Simulation summary

According to r²SCAN, a (31$\bar{1}$) slab of Ni$_5$Si$_3$ (space group C2/c) (without spin polarization) has an E$_{surf}$ of 2.06 J/m².